optB88-vdW//rev-vdW-DF2 run on SiBr2CH3* → SiBrCH3* + Br* on C49 TiSi2(021) (Si-terminated, a < c < b setting) (remark: not checked against measurements) finished: reaction energy (each species adsorbed separately) = -0.54 eV
HSE06-D3(BJ)//r2SCAN+rVV10 run on amorphous TiO2 surface bearing 4.1 OH groups per nm², reaction [C4H9S]* + Ru(tmm)(CO)3 → [C4H9S]Ru(tmm)(CO)2* + CO (Ru(tmm)(CO)3 = tricarbonyl(trimethylenemethane)ruthenium) at a full inhibitor layer of butanethiol (bound by BuSH + OH* → C4H9S* + H2O; 2.7 per nm²), 1.46 nm² cell (remark: not checked against measurements; one patch of a glass that a learned potential made) finished: reaction energy (from the separated reactants to the adsorbed products) = 0.35 eV, reaction energy (from the separated reactants to the separated products) = 0.20 eV